formula  space group  case  method  remark  d(vacancy–O) for the closest O [angstrom]  radial distance r from the vacancy to the 2nd nearest of its neighbouring O atoms [angstrom]  3rd shortest vacancy–O distance [angstrom]  vacancy–O distance (4th nearest O atom) [angstrom]  vacancy–O distance (5th nearest O atom) [angstrom]  vacancy–O distance (6th nearest O atom) [angstrom]
monoclinic hafnium oxide  No. 14  hafnium vacancies, charge -4  DFT-PBEsol  a lower structure may have been missed; this charge state may not be the stable one  2.12  2.16  2.31  2.35  2.39  2.41